Q: What does r2SCAN meta-GGA give for S at the Σ9 (114)[1-10] symmetric tilt grain boundary in fcc Cu (substituting for Cu, 0.92 solute atoms per nm²) (remark: a lower structure may exist)?
A: The shortest S-Cu distance is 2.38 Å, the Bader charge of the S solute is -0.76 e and the expansion normal to the boundary, relative to the clean one is 0.03 Å.